## Pt$_{3}$Au (space group R$\bar{3}$m), neutral interstitial boron atom (B$_{\mathrm{i}}$), 36-atom supercell
r²SCAN results
displacement d$_{max}$ of the most displaced host atom: 0.113 Å

## VMnCoSi (1 1 0) surface (space group F$\bar{4}$3m), film 7.9 angstroms in thickness
r²SCAN results
remark: doubtful
calculated energy band gap: 0.00 eV

## YZn2Ga2 (space group P4/nmm), (100) surface, 4.1 Å film
PBEsol results
remark: doubtful
average DOS within approximately ±0.2 eV of the Fermi level: 0.482 states/eV per atom

## TbB6 (space group Pm-3m), (111) surface, 7.1 Å film
PBEsol results
net magnetic moment μ: 0.85 μB per atom